{"compound": "Pt5S3Se6Te", "space_group": "P3m1", "system": "neutral S_i, relative to the pure elements, supercell of 45 atoms", "method": "rVV10", "formation energy [eV]": 0.87}
{"compound": "Na2LaYTe2S2", "space_group": "P2/m", "method": "B1WC", "remark": "doubtful: it includes the strain energy of another functional's geometry", "energy of mixing from Na2LaYS4 and Na2LaYTe4 in the P2/m structure [meV/atom]": 76.23}
{"compound": "SrPd2Bi", "space_group": "R-3m", "system": "neutral Pd_i, 32 atoms per supercell", "method": "r²SCAN+SOC", "density of states within about 0.4 eV of the Fermi level [states/eV per atom]": 0.446}
{"compound": "In2Sb4Se4Te5", "system": "free-standing 2D crystal", "method": "HSE06", "remark": "doubtful", "ionization potential [eV]": 5.44}
{"compound": "AgIn4Bi", "space_group": "Pm", "system": "Pb_In (site 3 of 4), Pb doping level: 25%", "method": "OFR2", "density of states within about 0.4 eV of the Fermi level [states/eV per atom]": 0.437}
{"compound": "CaPS3", "space_group": "R-3", "system": "sheet, 1 layer", "method": "r²SCAN+D3(BJ)", "ionization potential [eV]": 7.13}
{"compound": "MoSeTe", "space_group": "P63mc", "method": "rev-vdW-DF2", "elastic constant C13 [GPa]": 12.93, "elastic constant C33 [GPa]": 52.12, "elastic constant C44 [GPa]": 19.19, "Poisson's ratio (Hill average)": 0.205}
{"compound": "MoAl5", "space_group": "R-3c", "system": "W substituting for Mo, 1 in 8", "method": "PBEsol", "density of states within about 0.4 eV of the Fermi level [states/eV per atom]": 0.259}